First-principles data

a single Co adatom on monolayer h-BN by r2SCAN+rVV10 → shortest distance to an B atom at the most stable adsorption site 2.34 Å, Δz from the clean surface's topmost atom, at the most stable binding site 1.80 Å, Bader charge in the most favourable adsorption site 0.12 e, adatom local spin magnetic moment, magnitude, by Hirshfeld analysis at the energetically most favorable site 2.78 μB
AlCu (C2/m, #12), Ru_Cu center, Cu sublattice 4i, first neighbor Al, first-neighbor distance 2.49 Å, cell choice β = 125° by r²SCAN (remark: not checked against measurements) → formation energy relative to the most stable Ru site in the extreme Cu-rich limit, where a native defect has zero formation energy 0.00 eV, formation energy relative to the most stable Ru site in the extreme Al-rich limit, where a native defect has zero formation energy 0.00 eV, formation energy relative to the most stable Ru site, at the midpoint of the chemical potential range 0.00 eV
monoclinic hafnia, In_Hf center, charge +1, spin 1, about C1 symmetry, nucleus: In with 7 O at 2.08 to 2.50 Å, part of the defect, 2.21 Å from the atom with the most spin by HSE (remark: a lower, rearranged state exists) → net spin within the atom's Voronoi cell -0.003 electrons, s-projected spin magnetization within the atom's PAW sphere -0.008 electrons, spin-up minus spin-down p occupation in the atom's PAW sphere -0.007 electrons, d contribution to the site's PAW-sphere spin magnetisation 0.007 electrons
tetragonal BaTiO3(001) thin film (space group P4mm) with aluminum (001) top and bottom electrodes shorted together, 16 cation planes thick, ending in TiO2 below and BaO above, fcc Al strained to fit the film, abrupt single-domain model, polarized away from the top interface, at the interface that the polarization points away from by r2SCAN+rVV10 (remark: not checked against measurements; an electrode reconstructed) → areal density of O(film)–Al(electrode) contacts 6.4 per nm², minimum d(O–Al) across the interface (film O, electrode Al) 1.78 Å, avg. contact length, film O to electrode Al 1.78 Å, areal density of Ba(film)–Al(electrode) contacts 31.8 per nm², minimum d(Ba–Al) across the interface (film Ba, electrode Al) 3.32 Å, avg. contact length, film Ba to electrode Al 3.56 Å